formula  space group  method  remark  result
Co<sub>3</sub>Ni<sub>5</sub>  Cmmm  r²SCAN  -  elastic modulus c<sub>44</sub> 137 GPa; elastic modulus c<sub>55</sub> 174 GPa; elastic modulus c<sub>66</sub> 144 GPa
K<sub>2</sub>SnAs<sub>2</sub>S<sub>6</sub>  P-3  r2SCAN+rVV10  -  elastic modulus c<sub>15</sub> 2.4 GPa
Bi<sub>2</sub>ZnO<sub>4</sub>  C2/m  r2SCAN+rVV10  elastically unstable  elastic modulus c<sub>11</sub> 98.5 GPa; elastic modulus c<sub>12</sub> 18.6 GPa; elastic modulus c<sub>13</sub> 39.8 GPa; elastic modulus c<sub>22</sub> 164 GPa; elastic modulus c<sub>23</sub> 30.9 GPa; elastic modulus c<sub>33</sub> 61.1 GPa
Ca2InSn  P21/m  r²SCAN  -  elastic modulus c<sub>44</sub> 33.7 GPa; elastic modulus c<sub>55</sub> 20.3 GPa; elastic modulus c<sub>66</sub> 31.0 GPa; elastic modulus c<sub>15</sub> -10.6 GPa; elastic modulus c<sub>25</sub> 0.5 GPa; elastic modulus c<sub>35</sub> 2.5 GPa
Na2Tl2P2S6  C2/m  r2SCAN+rVV10  -  elastic modulus c<sub>11</sub> 37.8 GPa; elastic modulus c<sub>12</sub> 15.9 GPa; elastic modulus c<sub>13</sub> 13.9 GPa; elastic modulus c<sub>22</sub> 46.3 GPa; elastic modulus c<sub>23</sub> 24.2 GPa; elastic modulus c<sub>33</sub> 53.5 GPa
Ca<sub>2</sub>Pd<sub>2</sub>Zn<sub>3</sub>  C2/m  r²SCAN  -  elastic modulus c<sub>46</sub> -0.4 GPa
CaPd<sub>2</sub>Al<sub>5</sub>  Immm  r²SCAN  -  elastic modulus c<sub>11</sub> 123 GPa; elastic modulus c<sub>12</sub> 64.7 GPa; elastic modulus c<sub>13</sub> 56.8 GPa; elastic modulus c<sub>22</sub> 153 GPa; elastic modulus c<sub>23</sub> 74.0 GPa; elastic modulus c<sub>33</sub> 146 GPa
SrZnCo<sub>2</sub>F<sub>8</sub>  P2/m  r2SCAN+U  -  elastic modulus c<sub>11</sub> 61.8 GPa; elastic modulus c<sub>12</sub> 49.6 GPa; elastic modulus c<sub>13</sub> 47.4 GPa; elastic modulus c<sub>22</sub> 159 GPa; elastic modulus c<sub>23</sub> 49.1 GPa; elastic modulus c<sub>33</sub> 80.4 GPa
CaRu<sub>2</sub>Zn<sub>3</sub>  P6/mmm  r²SCAN  -  elastic modulus c<sub>11</sub> 161 GPa; elastic modulus c<sub>12</sub> 75.1 GPa; elastic modulus c<sub>13</sub> 92.8 GPa; elastic modulus c<sub>33</sub> 275 GPa; elastic modulus c<sub>44</sub> 66.8 GPa
Sr4Nb5O15  C2/m  r²SCAN  -  elastic modulus c<sub>11</sub> 369 GPa; elastic modulus c<sub>12</sub> 106 GPa; elastic modulus c<sub>13</sub> 116 GPa; elastic modulus c<sub>22</sub> 322 GPa; elastic modulus c<sub>23</sub> 157 GPa; elastic modulus c<sub>33</sub> 315 GPa
Ag<sub>2</sub>In<sub>4</sub>Ga  C2/m  r²SCAN  -  elastic modulus c<sub>46</sub> 3.8 GPa
Y<sub>4</sub>SbAs<sub>2</sub>Te  P2/m  r2SCAN+rVV10  -  elastic modulus c<sub>46</sub> 20.7 GPa
La<sub>3</sub>SiO<sub>2</sub>N<sub>3</sub>  Fmm2  r²SCAN  -  elastic modulus c<sub>11</sub> 225 GPa; elastic modulus c<sub>12</sub> 110 GPa; elastic modulus c<sub>13</sub> 85.2 GPa; elastic modulus c<sub>22</sub> 253 GPa; elastic modulus c<sub>23</sub> 101 GPa; elastic modulus c<sub>33</sub> 223 GPa
ordered Mg<sub>0.25</sub>Zn<sub>0.75</sub>Au  P4/mmm  r²SCAN  -  elastic modulus c<sub>11</sub> 177 GPa; elastic modulus c<sub>12</sub> 73.0 GPa; elastic modulus c<sub>13</sub> 118 GPa; elastic modulus c<sub>33</sub> 125 GPa; elastic modulus c<sub>44</sub> 55.5 GPa; elastic modulus c<sub>66</sub> 9.9 GPa
Ba<sub>2</sub>PdPtIn<sub>4</sub>  Amm2  r²SCAN  -  elastic modulus c<sub>11</sub> 87.3 GPa; elastic modulus c<sub>12</sub> 50.6 GPa; elastic modulus c<sub>13</sub> 28.4 GPa; elastic modulus c<sub>22</sub> 95.8 GPa; elastic modulus c<sub>23</sub> 37.8 GPa; elastic modulus c<sub>33</sub> 49.2 GPa
HfAgB  Cmcm  r²SCAN  -  elastic modulus c<sub>11</sub> 267 GPa; elastic modulus c<sub>12</sub> 123 GPa; elastic modulus c<sub>13</sub> 124 GPa; elastic modulus c<sub>22</sub> 233 GPa; elastic modulus c<sub>23</sub> 99.2 GPa; elastic modulus c<sub>33</sub> 347 GPa
AgMnP<sub>2</sub>S<sub>6</sub>  C2  r2SCAN+rVV10  elastically unstable  elastic modulus c<sub>11</sub> 105 GPa; elastic modulus c<sub>12</sub> 38.9 GPa; elastic modulus c<sub>13</sub> 7.1 GPa; elastic modulus c<sub>22</sub> 93.6 GPa; elastic modulus c<sub>23</sub> 7.1 GPa; elastic modulus c<sub>33</sub> 33.5 GPa
Ba<sub>2</sub>RhPdSn<sub>4</sub>  Amm2  r²SCAN  -  elastic modulus c<sub>44</sub> 11.7 GPa; elastic modulus c<sub>55</sub> 20.2 GPa; elastic modulus c<sub>66</sub> 47.2 GPa
WRu2Zn  Fm-3m  r²SCAN  -  elastic modulus c<sub>11</sub> 425 GPa; elastic modulus c<sub>12</sub> 210 GPa; elastic modulus c<sub>44</sub> 144 GPa
BaNi(SeO<sub>3</sub>)<sub>2</sub>  C2/c  r2SCAN+U  -  elastic modulus c<sub>46</sub> -9.6 GPa
BaZrGe2O7  C2  r²SCAN  -  elastic modulus c<sub>44</sub> 77.5 GPa; elastic modulus c<sub>55</sub> 72.0 GPa; elastic modulus c<sub>66</sub> 41.5 GPa; elastic modulus c<sub>15</sub> -1.3 GPa; elastic modulus c<sub>25</sub> 36.7 GPa; elastic modulus c<sub>35</sub> 18.3 GPa
CaMnCoAs2  Cm  r²SCAN  -  elastic modulus c<sub>11</sub> 89.4 GPa; elastic modulus c<sub>12</sub> 47.2 GPa; elastic modulus c<sub>13</sub> 27.7 GPa; elastic modulus c<sub>22</sub> 119 GPa; elastic modulus c<sub>23</sub> 25.7 GPa; elastic modulus c<sub>33</sub> 100 GPa
AgInBr<sub>4</sub>  P-42c  r2SCAN+rVV10  -  elastic modulus c<sub>11</sub> 14.5 GPa; elastic modulus c<sub>12</sub> 10.0 GPa; elastic modulus c<sub>13</sub> 12.0 GPa; elastic modulus c<sub>33</sub> 18.1 GPa; elastic modulus c<sub>44</sub> 4.4 GPa; elastic modulus c<sub>66</sub> 3.3 GPa
C<sub>2</sub>H<sub>2</sub>ClN<sub>3</sub>  Pca2<sub>1</sub>  r2SCAN+rVV10  -  elastic modulus c<sub>11</sub> 27.7 GPa; elastic modulus c<sub>12</sub> 6.9 GPa; elastic modulus c<sub>13</sub> 9.7 GPa; elastic modulus c<sub>22</sub> 19.3 GPa; elastic modulus c<sub>23</sub> 6.0 GPa; elastic modulus c<sub>33</sub> 79.9 GPa